According to DFT (r2SCAN), V substituting for Ti in HfTiMn4 [F-43m] (1 in 4) (remark: doubtful) has a substitution energy of 0.27 eV. At the r2SCAN+D3(BJ) level, Se substituting for S (next to 1 In, 2 Mg and 1 Sc) in MgScInS4 (magnesium scandium indium sulfide) [Imma] (site fraction 1/16) shows a substitution energy of 0.53 eV. At the DFT (r2SCAN) level, Os substituting for Fe in RuFeIr6 intermetallic [P4/mmm] (site fraction 1/4) shows a substitution energy of 0.17 eV. According to DFT (PBEsol), Mg substituting for Ge in Cr3Ge [Pm-3n] (1 in 8) has a substitution energy of 2.68 eV. According to DFT (r2SCAN), a substitutional Ga dopant in nickel [Fm-3m] (site fraction 1/27) has a substitution energy of -0.82 eV. At the hybrid DFT (HSE06) level, Ge substituting for Al (site 1 of 2) in In2GaAl3Sb6 [P1] (1 in 9) (remark: doubtful) shows a substitution energy of 1.60 eV. At the vdW-DF-cx level, Pt substituting for Rh in CdRh2O4 (cadmium rhodium oxide) [I4_1/amd] (site fraction 1/8) shows a substitution energy of 1.68 eV. According to PET-OMat-S (machine-learned potential), Sc substituting for Sn in L12 SnPt3 [Pm-3m] (site fraction 1/8) has a substitution energy of -2.76 eV. At the hybrid DFT (HSE06) level, Zr substituting for Ta (site 2 of 4) in Ta4WTiC6 [P3m1] (1 in 16) (remark: doubtful: it includes the strain energy of another functional's geometry) shows a substitution energy of -0.46 eV. At the OFR2 level, Ag substituting for Pt in ScRh2PtB [P2/m] (1 in 6) (remark: doubtful: it includes the strain energy of another functional's geometry) shows a substitution energy of 1.98 eV. At the DFT (LDA) level, S substituting for O in Ca4OCl6 [P6_3mc] (site fraction 1/4) (remark: doubtful: it includes the strain energy of another functional's geometry) shows a substitution energy of 3.99 eV. At the DFT (r2SCAN) level, Au substituting for Cu in La3Cu2Zn7 intermetallic [C2/m] (site fraction 1/6) (remark: doubtful: it includes the strain energy of another functional's geometry) shows a substitution energy of -0.77 eV.